rhombohedral NaBa3SbO6 [R-3c] by MACE-MPA-0 (machine-learned potential) → average volume per atom 17.3 Å3/atom